First-principles data

According to harmonic transition-state theory on rev-vdW-DF2, the surface reaction CCHCHCHC(C)CHC_ads → CCHC(C)CHCCHC_ads + H_ads on single-crystal Ru(101̄1) (remark: this method missed its lab check on barriers) has a log10 of the forward rate constant in s⁻¹ (200 °C) of 5.9, a log10 of the forward rate constant in s⁻¹ (300 °C) of 7.2, a log10 of the forward rate constant in s⁻¹ (400 °C) of 8.1 and a log10 of the backward rate constant in s⁻¹ (300 °C, per site at unit coverages) of 2.5.